Simulation summary

Task: estimate the r2SCAN+rVV10 result for La2OSBr2 in Pmc21.
Answer: m*e (∥ layers) 0.76 m0, electron DOS effective mass 1.3 m0, electron effective density of states (Nc) at 300 K 3.9e+19 cm^-3, spacing of the two lowest CBs 0.69 eV, hole mass 3.6 m0 and in-plane hole effective mass 4.5 m0

Q: What does r2SCAN+U+rVV10 give for monoclinic FeGeF4 in C2/c, No. 15?
A: The m*e (∥ layers) is 0.90 m0, the electron DOS effective mass is 1.5 m0, the electron effective density of states (Nc) at 300 K is 4.5e+19 cm^-3, the energy distance to the next-lowest conduction band with the same spin orientation is 0.02 eV, the hole mass is 15 m0 and the in-plane hole effective mass is 10 m0.

Q: What does r2SCAN+rVV10 give for triclinic CdC2O4·3H2O in P-1, No. 2?
A: The m*e (∥ layers) is 6.1 m0, the electron DOS effective mass is 11 m0, the electron effective density of states (Nc) at 300 K is 9.2e+20 cm^-3, the spacing of the two lowest CBs is 0.07 eV, the hole mass is 6.0 m0 and the in-plane hole effective mass is 4.7 m0.

Task: estimate the r2SCAN+rVV10 result for Pb2SnS2Cl2 in C2/m.
Answer: m*e (∥ layers) 0.45 m0, electron DOS effective mass 0.90 m0, electron effective density of states (Nc) at 300 K 2.2e+19 cm^-3, spacing of the two lowest CBs 0.50 eV, hole mass 0.88 m0 and in-plane hole effective mass 0.98 m0

Task: estimate the r2SCAN+rVV10 result for C12H10Cl2CsN2O4 in P-1.
Answer: m*e (∥ layers) 1.2 m0, electron DOS effective mass 4.0 m0, electron effective density of states (Nc) at 300 K 2e+20 cm^-3, spacing of the two lowest CBs 1.47 eV, hole mass 4.8 m0 and in-plane hole effective mass 3.2 m0

Task: estimate the r2SCAN+rVV10 result for triclinic SiH2SeS in P1, No. 1.
Answer: m*e (∥ layers) 0.28 m0, electron DOS effective mass 1.0 m0, electron effective density of states (Nc) at 300 K 2.7e+19 cm^-3, spacing of the two lowest CBs 0.54 eV, hole mass 0.66 m0 and in-plane hole effective mass 0.44 m0

Q: What does r2SCAN+U+rVV10 give for monoclinic GeVI4 in C2/m, No. 12?
A: The m*e (∥ layers) is 0.34 m0, the electron DOS effective mass is 0.61 m0, the electron effective density of states (Nc) at 300 K is 1.2e+19 cm^-3, the energy distance to the next-lowest conduction band with the same spin orientation is 0.27 eV, the energy separation to the opposite-spin conduction band minimum is 0.02 eV and the hole mass is 1.8 m0.

Task: estimate the r2SCAN+rVV10 result for C12H12O6P2Pb in C2/c.
Answer: m*e (∥ layers) 6.3 m0, electron DOS effective mass 9.4 m0, electron effective density of states (Nc) at 300 K 7.3e+20 cm^-3, spacing of the two lowest CBs 0.00 eV, hole mass 7.6 m0 and in-plane hole effective mass 5.8 m0

Q: What does r2SCAN+U+rVV10 give for monoclinic Pb2MnBr6 in C2/m, No. 12?
A: The m*e (∥ layers) is 0.53 m0, the electron DOS effective mass is 0.82 m0, the electron effective density of states (Nc) at 300 K is 1.8e+19 cm^-3, the energy distance to the next-lowest conduction band with the same spin orientation is 0.31 eV, the hole mass is 5.0 m0 and the in-plane hole effective mass is 3.9 m0.

Q: What does r2SCAN+rVV10 give for monoclinic C6H10CdN4O8S2 in P2_1/c, No. 14?
A: The m*e (∥ layers) is 2.8 m0, the electron DOS effective mass is 3.1 m0, the electron effective density of states (Nc) at 300 K is 1.3e+20 cm^-3, the spacing of the two lowest CBs is 0.00 eV, the hole mass is 4.8 m0 and the in-plane hole effective mass is 3.5 m0.

Q: What does r2SCAN+rVV10 give for triclinic Na2C6O4Br2·4H2O in P-1, No. 2?
A: The m*e (∥ layers) is 14 m0, the electron DOS effective mass is 9.7 m0, the electron effective density of states (Nc) at 300 K is 7.6e+20 cm^-3, the spacing of the two lowest CBs is 0.01 eV, the hole mass is 2.4 m0 and the in-plane hole effective mass is 2.0 m0.

Task: estimate the r2SCAN+rVV10 result for monoclinic C10H14CuIS2 in C2/m, No. 12.
Answer: m*e (∥ layers) 2.4 m0, electron DOS effective mass 3.6 m0, electron effective density of states (Nc) at 300 K 1.7e+20 cm^-3, spacing of the two lowest CBs 0.00 eV, hole mass 21 m0 and in-plane hole effective mass 18 m0

Q: What does r2SCAN+rVV10 give for monoclinic In2Te3 in C2/m, No. 12?
A: The m*e (∥ layers) is 0.24 m0, the electron DOS effective mass is 1.3 m0, the electron effective density of states (Nc) at 300 K is 3.8e+19 cm^-3, the spacing of the two lowest CBs is 0.05 eV, the hole mass is 0.52 m0 and the in-plane hole effective mass is 0.41 m0.
Experiment gives In2Te3 (α (ordered, low-temperature), F-43m) a hole mass of 1.1 m_e (approximate, from transport in intrinsic region).

Q: What does r2SCAN+rVV10 give for monoclinic CeYBr6 in C2/m, No. 12?
A: The m*e (∥ layers) is 9.0 m0, the electron DOS effective mass is 12 m0, the electron effective density of states (Nc) at 300 K is 1e+21 cm^-3, the energy distance to the next-lowest conduction band with the same spin orientation is 0.00 eV, the energy separation to the opposite-spin conduction band minimum is 0.80 eV and the m*_DOS,h is 25 m0.

Task: estimate the r2SCAN+rVV10 result for LaNI in C2/m.
Answer: m*e (∥ layers) 1.1 m0, electron DOS effective mass 2.1 m0, electron effective density of states (Nc) at 300 K 7.9e+19 cm^-3, spacing of the two lowest CBs 1.29 eV, hole mass 0.88 m0 and in-plane hole effective mass 0.60 m0

Q: What does r2SCAN+rVV10 give for monoclinic LiScGeSe3 in P2_1/m, No. 11?
A: The m*e (∥ layers) is 0.61 m0, the electron DOS effective mass is 2.4 m0, the electron effective density of states (Nc) at 300 K is 9.4e+19 cm^-3, the spacing of the two lowest CBs is 0.16 eV, the hole mass is 1.2 m0 and the in-plane hole effective mass is 1.3 m0.

Q: What does r2SCAN+rVV10 give for Ce2NI3 in C2/m?
A: The m*e (∥ layers) is 2.8 m0, the electron DOS effective mass is 2.9 m0, the electron effective density of states (Nc) at 300 K is 1.2e+20 cm^-3, the energy distance to the next-lowest conduction band with the same spin orientation is 0.37 eV, the hole mass is 18 m0 and the in-plane hole effective mass is 12 m0.

Q: What does r2SCAN+rVV10 give for monoclinic C2H3AgN6O2 in P2_1/c, No. 14?
A: The m*e (∥ layers) is 3.8 m0, the electron DOS effective mass is 3.3 m0, the electron effective density of states (Nc) at 300 K is 1.5e+20 cm^-3, the spacing of the two lowest CBs is 0.08 eV, the hole mass is 12 m0 and the in-plane hole effective mass is 8.7 m0.

Task: estimate the r2SCAN+U+rVV10 result for CrVO2Cl2 in Pmm2.
Answer: m*e (∥ layers) 3.6 m0, electron DOS effective mass 5.8 m0, electron effective density of states (Nc) at 300 K 3.5e+20 cm^-3, energy distance to the next-lowest conduction band with the same spin orientation 0.68 eV, energy separation to the opposite-spin conduction band minimum 0.04 eV and hole mass 5.9 m0

Q: What does r2SCAN+rVV10 give for monoclinic RhPoBr in C2/m, No. 12?
A: The m*e (∥ layers) is 0.36 m0, the electron DOS effective mass is 1.0 m0, the electron effective density of states (Nc) at 300 K is 2.6e+19 cm^-3, the spacing of the two lowest CBs is 0.37 eV, the hole mass is 0.99 m0 and the in-plane hole effective mass is 1.4 m0.

Task: estimate the r2SCAN+rVV10 result for orthorhombic Sb2OS2 in Cmc2_1, No. 36.
Answer: m*e (∥ layers) 0.43 m0, electron DOS effective mass 0.33 m0, electron effective density of states (Nc) at 300 K 4.8e+18 cm^-3, spacing of the two lowest CBs 0.74 eV, hole mass 0.44 m0 and in-plane hole effective mass 0.62 m0

Task: estimate the r2SCAN+rVV10 result for orthorhombic ScInTe3 in Cmc2_1, No. 36.
Answer: m*e (∥ layers) 0.35 m0, electron DOS effective mass 2.2 m0, electron effective density of states (Nc) at 300 K 8.3e+19 cm^-3, spacing of the two lowest CBs 0.00 eV, hole mass 0.55 m0 and in-plane hole effective mass 0.70 m0

Q: What does r2SCAN+rVV10 give for orthorhombic Tl2AgBr2Cl in Cmc2_1, No. 36?
A: The m*e (∥ layers) is 0.46 m0, the electron DOS effective mass is 1.5 m0, the electron effective density of states (Nc) at 300 K is 4.7e+19 cm^-3, the spacing of the two lowest CBs is 0.00 eV, the hole mass is 1.8 m0 and the in-plane hole effective mass is 1.6 m0.

Task: estimate the r2SCAN+rVV10 result for Rb5PuO4 in P-1.
Answer: m*e (∥ layers) 0.81 m0, electron DOS effective mass 0.55 m0, electron effective density of states (Nc) at 300 K 1e+19 cm^-3, energy distance to the next-lowest conduction band with the same spin orientation 0.66 eV, hole mass 9.9 m0 and in-plane hole effective mass 13 m0

Q: What does r2SCAN+U+rVV10 give for monoclinic FePdBr6 in C2/m, No. 12?
A: The m*e (∥ layers) is 0.66 m0, the electron DOS effective mass is 1.6 m0, the electron effective density of states (Nc) at 300 K is 5.2e+19 cm^-3, the energy distance to the next-lowest conduction band with the same spin orientation is 0.17 eV, the hole mass is 0.64 m0 and the in-plane hole effective mass is 0.43 m0.

Task: estimate the r2SCAN+rVV10 result for triclinic AuSnPSe3 in P-1, No. 2.
Answer: m*e (∥ layers) 1.1 m0, electron DOS effective mass 1.5 m0, electron effective density of states (Nc) at 300 K 4.6e+19 cm^-3, spacing of the two lowest CBs 0.27 eV, hole mass 0.71 m0 and in-plane hole effective mass 0.63 m0

Q: What does r2SCAN+rVV10 give for monoclinic MnSbSe2I in C2/m, No. 12?
A: The m*e (∥ layers) is 0.32 m0, the electron DOS effective mass is 1.2 m0, the electron effective density of states (Nc) at 300 K is 3.4e+19 cm^-3, the energy distance to the next-lowest conduction band with the same spin orientation is 0.40 eV, the hole mass is 0.95 m0 and the in-plane hole effective mass is 1.1 m0.

Q: What does r2SCAN+rVV10 give for triclinic C8H8O4Zn in P-1, No. 2?
A: The m*e (∥ layers) is 1.3 m0, the electron DOS effective mass is 1.7 m0, the electron effective density of states (Nc) at 300 K is 5.5e+19 cm^-3, the spacing of the two lowest CBs is 0.39 eV, the hole mass is 8.1 m0 and the in-plane hole effective mass is 5.5 m0.

Q: What does r2SCAN+rVV10 give for monoclinic Cs(NH3)OH in C2/m, No. 12?
A: The m*e (∥ layers) is 0.48 m0, the electron DOS effective mass is 0.45 m0, the electron effective density of states (Nc) at 300 K is 7.5e+18 cm^-3, the spacing of the two lowest CBs is 1.94 eV, the hole mass is 10 m0 and the in-plane hole effective mass is 9.6 m0.

Task: estimate the r2SCAN+rVV10 result for monoclinic YInI6 in C2, No. 5.
Answer: m*e (∥ layers) 1.4 m0, electron DOS effective mass 2.4 m0, electron effective density of states (Nc) at 300 K 9e+19 cm^-3, spacing of the two lowest CBs 1.55 eV, hole mass 1.4 m0 and in-plane hole effective mass 2.1 m0

Q: What does r2SCAN+rVV10 give for TlN2F in Cm?
A: The m*e (∥ layers) is 0.50 m0, the electron DOS effective mass is 0.72 m0, the electron effective density of states (Nc) at 300 K is 1.5e+19 cm^-3, the spacing of the two lowest CBs is 1.57 eV, the hole mass is 2.2 m0 and the in-plane hole effective mass is 1.5 m0.

Q: What does r2SCAN+rVV10 give for dehydroxylated pyrophyllite (Al2Si4O11) in P-1, No. 2?
A: The m*e (∥ layers) is 0.50 m0, the electron DOS effective mass is 0.51 m0, the electron effective density of states (Nc) at 300 K is 9.1e+18 cm^-3, the spacing of the two lowest CBs is 1.57 eV, the hole mass is 6.7 m0 and the in-plane hole effective mass is 4.5 m0.